crystal  symmetry  method  result
H6 K2 Mn1  Fm-3m  DFT (LDA)  Poisson's ratio (Hill average) 0.289; longitudinal speed of sound in a polycrystal 4.193 km/s; transverse speed of sound in a polycrystal 2.285 km/s; elastic Debye temperature 319.7 K
Al3 Co2 Si1  Fd-3m  DFT-PBEsol  Poisson's ratio (Hill average) 0.242